Compound  Space group  System  Method  Minimum optical phonon frequency ω_min at the Γ point (imaginary modes negative) [cm^-1]
GaAlB2P4  Amm2  (001)-plane biaxial strain: -3%  PET-MAD-S 1.6 (machine-learned potential)  116.3
BaAuCu  P-6m2  -  vdW-DF2  54.17
AlIn3P2AsSb  P1  +2% uniaxial strain parallel to [010]  r²SCAN  61.09
VClBr3  Pmn21  at 2 GPa  r²SCAN+D3(BJ)  -271.9